AlBr3·6H2O (R-3c): theory against experiment

Density: calculated: r2SCAN+rVV10 2.42 g/cm³ | experiment: 2.54 g/cm³; 2.5 g/cm³ (298 K)